hydroxylated α-cristobalite SiO2(101) (single silanols, 4.9 OH/nm²), C atom (in C3H7Cl2HfO; bonded to 3 H and C; one of 2 alike) of the adsorbed product of the step O-HfCl3* + iPrOH → O-HfCl2(OiPr)* + HCl (earlier: HfCl4 binds at O-H and loses Cl as HCl), surface coverage 0.61 nm⁻²
functional: PBEsol ΔSCF on r²SCAN+rVV10 geometries
remark: not checked against measurements; the product may have lower forms
C 1s XPS binding-energy shift relative to C bonded to 3 H and C in gaseous propan-2-ol, mean over 2 such atoms: -0.68 eV

surface-fluorinated monoclinic HfO2(001) bearing 7.6 bridging fluorine atoms per square nanometer, C atom (bonded to 3 H and Si; one of 3 alike) of intact adsorbed SiMe3Cl, surface coverage 0.95 nm⁻²
functional: PBEsol ΔSCF on r²SCAN+rVV10 geometries
remark: not checked against measurements; one of several forms of this termination; the surface is metastable, as it has a lower form; at best metastable, as a reacted form is lower
ΔE_B(C 1s) relative to C bound to one Si and 3 H in gaseous (CH3)3SiCl: -0.25 eV